Calculated properties

Bi$_{2}$Sr$_{3}$ [R$\bar{3}$c] by DFT-PBEsol → lowest optical phonon at the zone centre (negative if imaginary) 44.55 cm⁻¹
Cd3Mg3S2Te4 [Pm] by PET-OMat-S+D3(BJ) (machine-learned potential) → lowest optical phonon at the zone centre (negative if imaginary) 22.21 cm⁻¹
Re$_{2}$W$_{2}$S$_{7}$Te [Pm] by DFT (LDA) → volume 17.5 Å³/atom
CdAuGa [Pnma] by DFT (r2SCAN) → volume 19.1 Å³/atom
VCu$_{3}$S$_{3}$Te [R3m] by DFT-PBEsol → lowest optical phonon at the zone centre (negative if imaginary) 81.24 cm⁻¹
GaAuHf [P$\bar{6}$2m] by optB88-vdW → formation energy -0.45 eV/atom
SnZrMg$_{2}$O$_{6}$ [R3] by MACE-MPA-0 (machine-learned potential) → elastic constant C44 85.66 GPa, Poisson's ratio (Hill average) 0.272, longitudinal speed of sound in a polycrystal 7.336 km/s, transverse speed of sound in a polycrystal 4.104 km/s, elastic Debye temperature 597.4 K
Pt$_{3}$C [P6$_{3}$22] by PET-OMat-S (machine-learned potential) → volume 13.7 Å³/atom
In$_{3}$BSb$_{4}$ [Amm2] by LAK → density of states within about 0.2 eV of the Fermi level 0.066 states/eV per atom
OsRb$_{4}$O$_{4}$ [C2/m] by DFT (LDA) (remark: doubtful: it includes the strain energy of another functional's geometry) → formation energy -1.49 eV/atom
Rh$_{2}$UGe$_{2}$ [I4/mmm], +1.6% strain applied along the [100] axis by DFT-PBEsol → net magnetic moment 0.00 μB/atom
In$_{4}$AgCu$_{2}$ [R$\bar{3}$m] by DFT (r2SCAN) → formation energy -0.03 eV/atom
Pb$_{4}$Mg$_{4}$Te$_{3}$SSe$_{4}$ [P1] by DFT-PBEsol (remark: doubtful) → mean electron effective mass 0.24 m_e
Mo2FeGaN [P4/mmm] by hybrid DFT (HSE06) (remark: doubtful) → largest spin moment on one atom 2.693 μB
RhIn2 [I4/mcm] by r2SCAN+rVV10 → density of states within about 0.4 eV of the Fermi level 0.474 states/eV per atom
RbBrCl$_{2}$ [R$\bar{3}$m], ε$_{biax}$ = -1% in the (0001) plane by hybrid DFT (HSE06) → lattice constant a 6.114 Å, lattice constant c 11.75 Å, density 3.095 g/cm³, mean distance to the nearest neighbour 2.659 Å, shortest distance from Br to its first shell of neighbours 2.381 Å, longest distance from Br to its first shell of neighbours 2.381 Å